* a-InGaZnO4 model prepared by cooling at 270 K/ps, In atom (bonded to 6 O; 3.89 Å from the defect) at an O vacancy (charge 0; the missing O was bonded to 1 In, 1 Ga and 2 Zn; nearest metals Ga at 1.7 Å, In at 1.8 Å, Zn at 2.5 Å, Zn at 2.6 Å and Ga at 3.4 Å): r2SCAN meta-GGA (remark: not checked against measurements; a learned potential made the glass; with the core hole its sign may differ) initial-state In 1s core-level binding energy shift relative to the In average in the defect-free film -0.52 eV, initial-state In 1s core-level binding energy shift relative to the same atom in the defect-free structure -0.04 eV